## Ni3Tl2S2 (R-3m)
PBE results
volume: 17.9 Å³/atom

## trigonal ZnGa2HfN4 (#156)
HSE06 results
volume: 11.8 Å³/atom